First-principles data

r2SCAN on HSE06 geometries predicts that the Cu$_{\mathrm{i}}$–N$_{\mathrm{O}}$ center in monoclinic HfO$_2$ (P2$_1$/c, #14) (charge +1, spin 1/2, on the O site with 3 Hf at a mean 2.08 Å, about C1 symmetry, nucleus: O with 1 Cu at 1.94 Å and 3 Hf at 2.13 to 2.19 Å, 1.94 Å from the atom with the most spin) (remark: in a test radical the isotropic part was over 25% off the all-electron value) has an isotropic ¹⁷O hyperfine coupling a of -25.7 MHz and an axial ¹⁷O hyperfine coupling b (A∥ = a + 2b) of -11.9 MHz.